Formula  Case  Method  Remark  Percentage contribution of molybdenum to the conduction band minimum (CBM) [%]  Conduction band edge spin splitting (minority minus majority) [eV]
ZnO (P63mc) at a doping level of 2.6×10²¹ cm⁻³ (6.25% substitution of Zn by Mo)  regularly spaced neutral dopants, constrained to the pristine r2SCAN cell, no SO coupling  TASK on r2SCAN geometries  not checked against measurements; dopant states pin the Fermi level, so the carrier count is an estimate  2.9  0.216
Mo-doped ZnO (P63mc, 2.08% of Zn sites substituted, 8.8×10²⁰ cm⁻³)  regularly spaced neutral dopants, constrained to the pristine r2SCAN cell, no SO coupling  DFT (r2SCAN)  not checked against measurements  1.3  0.021